DFT results

formula; symmetry; system; method; remark; EA [eV]; observed
In2SrI4(100) slab; C2/m, #12; 18.2 Å thick film; HSE12; -; 2.91; -
MgCd2ZnO4; C2/m; (010) surface, 4.7 Å film; HSE06; -; 4.38; -
NiSn2F6; -; two-dimensional crystal; HSE12; -; 2.48; -
Ge4SSe3; Cmc21; sheet, 1 layer; HSE06; -; 3.19; -
SnMgAt4; C2/m, #12; two-dimensional crystal, 1L nanosheet; HSE06+D3; -; 3.29; -
InNbO4 (indium niobate); C2/m, #12; (110) facet, 11.1 Å thick film; HSE06; -; 3.04; -
FeSrO2Cl(010) slab; C2/m, #12; 7.8 Å thick film; HSE06; not the ground state; 2.75; -
SiTe2; -; neutral Te vacancy (site 2 of 2) in a sheet, 24-atom cell; r2SCAN; -; 3.67; -
Pb4SSe2Te(110) slab; P4/mmm, #123; 9.2 Å thick film; r2SCAN+rVV10; -; 3.69; -
CuKTe; -; (11-20)-oriented film, ca. 11 Å thick, in the ordered crystal's own setting, outermost K sites occupied by Cs; vdW-DF-cx; -; 2.22; -
Sr2CoWO6 (strontium cobalt tungstate); I4/m, #87; (100) facet, 11.0 Å thick film; r2SCAN; not the ground state; 4.18; -
SnS (tin monosulfide); P212121, #19; (001) facet, 19.4 Å thick film; HSE06; -; 3.52; SnS (Pnma): electron affinity = 3.65 eV (single crystal, 300 K, XPS and IPES)
ScKSe2(11-20) slab; R3m, #160; 5.9 Å thick film; r2SCAN; -; 2.88; -
In3NP2; Cmc21; (110) surface, 3.8 Å film; PBEsol; -; 3.58; -
CdI2 (cadmium iodide); P-3m1, #164; two-dimensional crystal, 4 layers thick; rVV10; -; 4.37; -
CaWO4; I41/amd; (100) surface, 11.0 Å film; r2SCAN+rVV10; -; 3.12; -
VRb2F2Br4(101) slab; I4/mmm, #139; 11.6 Å thick film; PBEsol; -; 5.19; -
BaLiP(11-20) slab; P-6m2, #187; 17.5 Å thick film; PBEsol; -; 2.16; -
In3GaTeSe3; Pm; sheet, 2 layers; r2SCAN+rVV10; doubtful; 3.94; -
Ag2RaSiSe4(001) slab; I222, #23; 4.2 Å thick film; r2SCAN; -; 3.04; -
TlCsTe(11-20) slab; P3m1, #156; 12.4 Å thick film; r2SCAN+SOC; -; 2.62; -
SnSi2Ge3; Cmc21; (110) surface, 7.9 Å film, hydrogen-capped; HSE12s; doubtful: this k-mesh is coarse for a metal; 3.07; -
ordered InP0.4As0.6(100) slab; C2, #5; 19.0 Å thick film; HISS; -; 3.56; -
CoC4N2H4Cl2; -; substitutional As impurity at the C site in a sheet, 1 out of 8; HISS; doubtful: the run may have ended in a false, metastable or unconverged electronic or spin state; 3.82; -
HfCu2S2Se(001) slab; C2/m, #12; 19.9 Å thick film; r2SCAN+rVV10; -; 3.79; -
ScIn4N5; -; (100) film, about 7 Å thick ({310} on the underlying cubic axes), with Y for the outermost In; LDA; -; 2.97; -
C3NH5Br; -; substitutional I impurity at the Br site in a sheet, 25% I doping; HSE06; doubtful; 2.61; -
ordered PbS0.2Te0.8(110) slab; C2/m, #12; 8.5 Å thick film; PBEsol; -; 3.78; -
ordered Mg0.5Hg0.5S(110) slab; Pmc21, #26; 10.6 Å thick film; PBEsol+D3; -; 4.51; -
ordered SnS0.5Se1.5; Cm, #8; two-dimensional crystal, 1L nanosheet; TASK; doubtful; 4.82; -
MnTeMoO6; -; substitutional Cl impurity at the O site (3-fold site) in a sheet, 1 out of 24; optPBE-vdW; "not the ground state; doubtful"; 5.04; -
KCuO2 (potassium cuprate(III)); -; (100)-oriented film, thickness of about 9 Å, with substitution of the outermost K by Cs; r2SCAN; -; 2.41; -